r2SCAN+rVV10 on r2SCAN geometries gives an extra Ir atom in amorphous MgSiO3 (charge 0, mean over cells) (remark: not checked against measurements; a learned potential made the glass) a diffusion barrier for 10 Å of travel starting at the global-minimum site of 2.35 eV. DD-PBE0 on r2SCAN geometries predicts that an extra Mn atom in FSG dielectric (SiOF) (7% F) (q = 0 e, averaged over the simulation cells) (remark: not checked against measurements; the glass is a bond-switching model) has a diffusion barrier for 10 Å of travel starting at the global-minimum site of 2.52 eV. r2SCAN+rVV10 on r2SCAN geometries predicts that an excess Ti atom in non-crystalline Si4O5N2 (q = 0 e, averaged over the simulation cells) (remark: not checked against measurements; a learned potential made the glass; an electronic state is unsure) has a diffusion barrier for 10 Å of travel starting at the global-minimum site of 2.98 eV. PBEsol on r2SCAN geometries gives an extra Ru atom in porous organosilicate glass (SiCOH) with two methyl groups to three Si (charge 0, mean over cells) (remark: not checked against measurements; the glass is a bond-switching model; an electronic state is unsure; a saddle is unconfirmed; a lower path may be missing) a diffusion barrier for 10 Å of travel starting at the global-minimum site of 2.47 eV. DD-PBE0 on r2SCAN geometries predicts that one excess Cr atom in hydrogenated a-SiN at 20 at.% H (q = 0 e, averaged over the simulation cells) (remark: not checked against measurements; the glass is a bond-switching model; a lower path may be missing; the guest binds to a flaw of the glass in some cells) has a diffusion barrier for 10 Å of travel starting at the global-minimum site of 2.73 eV. HSE06 on r2SCAN geometries predicts that one Mo interstitial in carbon-doped oxide (SiCOH) with one in four bridges being CH2 (q = 0 e, averaged over the simulation cells) (remark: not checked against measurements; the glass is a bond-switching model; a lower path may be missing) has a diffusion barrier for 10 Å of travel starting at the global-minimum site of 2.46 eV. r2SCAN meta-GGA gives an excess Ge atom in non-crystalline In2O3 (q = +4 e, averaged over the simulation cells) (remark: not checked against measurements; a learned potential made the glass; a lower path may be missing) a diffusion barrier for 10 Å of travel starting at the global-minimum site of 3.09 eV. PBEsol on r2SCAN geometries gives Sr interstitial in a-SiBCN with 8% H (q = 0 e, averaged over the simulation cells) (remark: not checked against measurements; the glass is a bond-switching model; the guest binds to a flaw of the glass in some cells) a diffusion barrier for 10 Å of travel starting at the global-minimum site of 2.38 eV. HSE06 on r2SCAN geometries gives an extra Rh atom in amorphous ZrO2 (charge +1, mean over cells) (remark: not checked against measurements; a learned potential made the glass; a lower path may be missing) a diffusion barrier for 10 Å of travel starting at the global-minimum site of 2.61 eV. r2SCAN meta-GGA gives an excess Rh atom in non-crystalline La2O3 (q = +1 e, averaged over the simulation cells) (remark: not checked against measurements; a learned potential made the glass; a lower path may be missing; the glass settles at the lowest site, which raises the barrier) a diffusion barrier for 10 Å of travel starting at the global-minimum site of 2.85 eV. r2SCAN meta-GGA predicts that a single Ni impurity atom in densified SiO2 glass (q = +1 e, averaged over the simulation cells) (remark: not checked against measurements; the glass is a bond-switching model) has a diffusion barrier for 10 Å of travel starting at the global-minimum site of 0.75 eV. r2SCAN+rVV10 on r2SCAN geometries predicts that an excess Ca atom in non-crystalline La2O3 (q = +2 e, averaged over the simulation cells) (remark: not checked against measurements; a learned potential made the glass; a lower path may be missing) has a diffusion barrier for 10 Å of travel starting at the global-minimum site of 4.53 eV. r2SCAN meta-GGA predicts that an extra Ag atom in amorphous Ga2O3 (charge +1, mean over cells) (remark: not checked against measurements; a learned potential made the glass; a lower path may be missing) has a diffusion barrier for 10 Å of travel starting at the global-minimum site of 2.71 eV. r2SCAN meta-GGA predicts that an excess Mn atom in non-crystalline InGaZnO4 (q = +3 e, averaged over the simulation cells) (remark: not checked against measurements; a learned potential made the glass; a lower path may be missing) has a diffusion barrier for 10 Å of travel starting at the global-minimum site of 3.09 eV. DD-PBE0 on r2SCAN geometries predicts that an excess Ru atom in non-crystalline SrTiO3 (q = 0 e, averaged over the simulation cells) (remark: not checked against measurements; a learned potential made the glass; a lower path may be missing) has a diffusion barrier for 10 Å of travel starting at the global-minimum site of 2.87 eV. PBEsol on r2SCAN geometries gives an excess Ga atom in non-crystalline Ta2O5 (q = +3 e, averaged over the simulation cells) (remark: not checked against measurements; a learned potential made the glass) a diffusion barrier for 10 Å of travel starting at the global-minimum site of 2.15 eV. PBEsol on r2SCAN geometries predicts that a single Ir atom inserted into an amorphous SiCN:H network with 21 at.% H (q = 0 e, averaged over the simulation cells) (remark: not checked against measurements; the glass is a bond-switching model; charge or spin leaves the guest in some cells; the guest binds to a flaw of the glass in some cells; the glass settles at the lowest site, which raises the barrier; a lower path may be missing) has a diffusion barrier for 10 Å of travel starting at the global-minimum site of 4.43 eV. DD-PBE0 on r2SCAN geometries predicts that an extra cobalt atom in amorphous SiO2 with an OH content of one group per six Si atoms (q = +1 e, averaged over the simulation cells) (remark: not checked against measurements; the glass is a bond-switching model) has a diffusion barrier for 10 Å of travel starting at the global-minimum site of 0.92 eV.